Calculated properties

* double perovskite barium manganese tungstate [Fm-3m]: MACE-MPA-0 (machine-learned potential) (remark: not the ground state) bulk modulus 127 GPa
* CuInSnTeSe3 [P1], +2.4% uniaxial strain along [010]: r2SCAN cell volume per atom 28.6 Å^3/atom
* TlPbIBr2 [Cmc2_1]: r2SCAN formation energy from the elements -1.08 eV per atom
* GeH3BCl5NSi [P2_1/m]: B3LYP calculated Eg^dir 6.846 eV
* VSnSe3Te [Cm]: rev-vdW-DF2 magnetic moment per atom 0.11 μ_B/atom
* Nb2NiPt [P2/m], +1.5% biaxial strain in the (001) plane: WC DOS near EF (about ±0.2 eV) 0.993 states/eV per atom
* Hf3B4 [Immm], at 10 GPa: PBEsol cell volume per atom 10.9 Å^3/atom
* MnCdS2 [P-4m2], on the lattice of MnCoS2: rMGGAC DOS near EF (about ±0.2 eV) 0.090 states/eV per atom, near-EF spin polarization -39.79 %, maximum local spin moment 4.159 μ_B
* V2OH2F2 [C2/c], +3.6% shear strain between [010] and [001]: TASK maximum local spin moment 2.108 μ_B
* InSb3S2Te4 [Pm], -2% biaxial strain in the (001) plane: r²SCAN+D3(BJ) cell volume per atom 29.3 Å^3/atom
* Ga3AsBi2 [P4/mmm]: PET-OMAD-S (machine-learned potential) Hill shear modulus 5.39 GPa, Hill-averaged Young's modulus 15.63 GPa, second-order elastic constant C11 77.62 GPa, second-order elastic constant C12 53.42 GPa, second-order elastic constant C13 44.04 GPa, second-order elastic constant C33 55.19 GPa
* V2W3O12 [Pbcn]: HLE17 magnetic moment per atom 0.24 μ_B/atom
* Ca2PtZn2 [Immm]: PET-OMat-S (machine-learned potential) Hill shear modulus 23.19 GPa, Hill-averaged Young's modulus 60.86 GPa, polycrystalline Poisson's ratio ν (Hill average) 0.312, longitudinal sound velocity vl (polycrystalline) 3.725 km/s, shear sound speed (polycrystalline) 1.947 km/s, θD^el 231.3 K
* HfTa2C [Cmmm]: MACE-MPA-0 (machine-learned potential) lowest zone-center optical phonon frequency (negative if imaginary) 43.23 cm^-1
* ThBi [Imma]: PBEsol bulk modulus 73 GPa
* TiSi [P4/mmm]: PBEsol+DMFT calculated E_gap 0.00 eV [lab value: TiSi (Pnma): band gap = 0 eV (metallic, no gap)]
* MgGa2SnN4 [Pmm2], -1.2% uniaxial strain along [010]: SevenNet-l3i5 (machine-learned potential) elastic strain energy 1.133 meV atom⁻¹, uniaxial stress (+ tensile, − compressive) -2.334 GPa
* BaRuO3 (barium ruthenate) [P6_3mc], +1.5% biaxial strain in the (10-10) plane: PBEsol+DMFT maximum PM-phase persistent d-shell moment 0.758 μ_B, largest unscreened (instantaneous) d-shell local moment 1.675 μ_B, quasi-particle mass in units of the bare band mass 1.879
* CdHgSe2 [P4/mmm]: MACE-MPA-0 (machine-learned potential) second-order elastic constant C44 19.67 GPa, polycrystalline Poisson's ratio ν (Hill average) 0.324, longitudinal sound velocity vl (polycrystalline) 3.161 km/s, shear sound speed (polycrystalline) 1.611 km/s, θD^el 185.7 K
* Ti4NbCo5 [P4/mmm], at 8 GPa: r2SCAN (remark: doubtful) DOS near EF (about ±0.2 eV) 0.724 states/eV per atom, maximum local spin moment 1.192 μ_B
* Eu2AuZn2Sb3 [P6_3/mmc], at 0.5 GPa: HSE06 calculated E_gap 0.00 eV
* CeGd2In3 [P4/mmm]: PBEsol+U+SOC magnetic moment per atom 2.62 μ_B/atom
* anti-ThCr2Si2-type Gd2BiO2, -1% biaxial strain in the (001) plane: r2SCAN DOS near EF (about ±0.2 eV) 0.124 states/eV per atom, near-EF spin polarization -3.30 %, maximum local spin moment 6.910 μ_B, elastic strain energy 2.357 meV atom⁻¹, direction-averaged in-plane stress σip (positive for tension) -1.854 GPa
* In3AlNAs3 [P3m1], +1.2% biaxial strain in the (0001) plane: PBEsol cell volume per atom 23.8 Å^3/atom
* WAlO4 [C2/m]: PBEsol cell volume per atom 10.1 Å^3/atom
* AgCu2AsSe4 [I-42m]: PBEsol second-order elastic constant C33 77.85 GPa, second-order elastic constant C44 26.81 GPa, polycrystalline Poisson's ratio ν (Hill average) 0.365, longitudinal sound velocity vl (polycrystalline) 4.007 km/s, shear sound speed (polycrystalline) 1.847 km/s, θD^el 220.4 K
* Mg4CdBeS6 [P2/m]: r2SCAN harmonic average of the effective mass of holes over crystal directions 0.705 mₑ
* BeCd3S2Te2 [R3m]: r2SCAN cell volume per atom 27.0 Å^3/atom
* CaAu4P2 [R-3m]: HSE06 DOS near EF (about ±0.2 eV) 0.102 states/eV per atom
* La4MoSbSe2 [P2/m]: AM05 DOS near EF (about ±0.2 eV) 0.675 states/eV per atom, near-EF spin polarization -62.90 %, maximum local spin moment 0.817 μ_B
* L12 TiPt3, -3% uniaxial strain along [110]: PBEsol calculated E_gap 0.00 eV
* Cd4BeSTe4 [R3m]: r2SCAN Hill shear modulus 16.33 GPa, Hill-averaged Young's modulus 43.74 GPa, second-order elastic constant C11 67.49 GPa, second-order elastic constant C12 32.48 GPa, second-order elastic constant C13 31.14 GPa